Computed values

Within r²SCAN, Zn7PbO8 (P3m1, no. 156) (+4.5% biaxial strain in the (0001) plane) is found to have a mh* (harmonic average over directions) of 1.367 m_0 and a ⟨σ∥⟩ (tension positive) of 7.909 GPa.

Within r²SCAN+rVV10, InHgBr4 (P-1, no. 2) (on the lattice of HgGaBr4) is found to have a mh* (harmonic average over directions) of 1.097 m_0.

Within TASK, Sn2ZrHf2S10 (P-3m1, no. 164) is found to have a mh* (harmonic average over directions) of 1.240 m_0.

Within HSE06, Cs3TeO4F (I4/mcm, no. 140) (remark: doubtful) is found to have a mh* (harmonic average over directions) of 3.111 m_0.

LiZnFeO3 (C2) was studied in r²SCAN (remark: doubtful), where its mh* (harmonic average over directions) equals 1.198 m_0.

Within r²SCAN+rVV10, C12H12N2Se2 (P-1, no. 2) (at 3 GPa) (remark: doubtful) is found to have a mh* (harmonic average over directions) of 1.463 m_0.

Within GAM, Al3GaInSb5 (Cm, no. 8) (-0.8% biaxial strain in the (001) plane) (remark: doubtful: the gap is so narrow that the bands may be inverted) is found to have a mh* (harmonic average over directions) of 0.064 m_0.

Al2Ga2InP5 (C222, no. 21) was studied in TM, where its mh* (harmonic average over directions) equals 0.312 m_0.

C24H28N2O4 (C2/c, no. 15) (at 2 GPa) was studied in r²SCAN+D3(BJ), where its mh* (harmonic average over directions) equals 2.493 m_0.

Within r²SCAN, V2LiNaS4 (P-3m1, no. 164) (on the lattice of NaLiTa2S4) (remark: doubtful: the gap is so narrow that the bands may be inverted) is found to have a mh* (harmonic average over directions) of 1.102 m_0.

zinc(II) selenide (ZnSe) (R3m, no. 160) was studied in mBJ, where its mh* (harmonic average over directions) equals 0.430 m_0. Experiment gives ZnSe (zincblende, F-43m) a hole mass of 0.6 m_e.

Within r²SCAN+D3(BJ), carbon tetrabromide (CBr4) (I-42m, no. 121) (remark: doubtful) is found to have a mh* (harmonic average over directions) of 1.586 m_0.

Within HSE06+D3(BJ), C24H20ClNO2Te2 (P-1, no. 2) (remark: doubtful) is found to have a mh* (harmonic average over directions) of 5.297 m_0.

Within GGA-PBEsol, In4Al3PAs6 (R3m) is found to have a mh* (harmonic average over directions) of 0.102 m_0.

PbSrTi2O6 (P4/mmm) (at 6 GPa) was studied in optB88-vdW (remark: doubtful), where its mh* (harmonic average over directions) equals 1.450 m_0.

Within r²SCAN+D3(BJ), tellurite (tellurium dioxide) (at 6 GPa) (remark: doubtful) is found to have a mh* (harmonic average over directions) of 0.763 m_0.